crystal & symmetry & system & theory & result \\
\hline
Sn9Sb6OSe2 & P1 & - & DFT (r2SCAN) & volume 30.4 Å³ per atom \\
Bi4RhNi & P2/m & (1 1 0) slab, no spin & r2SCAN+rVV10 & work function 4.43 eV \\
GaTlO3 & Pna21 & - & hybrid DFT (HSE06) & formation energy -1.22 eV per atom \\
Sc2Hf7N10 & C2/m & - & DFT (r2SCAN) & density 10.72 g/cm³; energy above competing phases -2 meV/atom; cohesive energy 7.32 eV/atom; states at Fermi level 0.21 per eV per atom \\